[RPBE//r²SCAN+rVV10] OH/H-terminated Si(100)-(2×1) (one of each per dimer, all OH on the same side of the dimer row), reaction O-H* + SiH3(NiPr2) → O-SiH3* + HNiPr2 (first ligand exchange), periodic cell with a 1.18 nm² cross section (remark: not checked against measurements): initial-state adsorption energy ΔE_ads (negative if energetically favourable) = 0.39 eV, energy of the separated products relative to the separated reactants = -0.56 eV, reaction energy from isolated reactants to adsorbed products (before desorption) = -0.15 eV, energy change on desorption of the product molecule (adsorbed → gas) = -0.41 eV
[HSE06-D3(BJ)//r²SCAN+rVV10] hydroxylated (101) face of α-cristobalite (SiO2) bearing 4.9 Q³ silanols per nm², etch step (*CH2)SiF2(CH3) + HF(g) → *CH3 + SiF3(CH3)(g) (HF breaking the last Si-C back bond), periodic slab with a lateral area of 1.63 nm² (remark: not checked against measurements): binding energy of the reactant to the surface (negative if bound) = -0.60 eV, energy of the separated products relative to the separated reactants = -1.02 eV, reaction energy from separated reactants to adsorbed products = -1.41 eV, energy required to desorb the volatile reaction product = 0.39 eV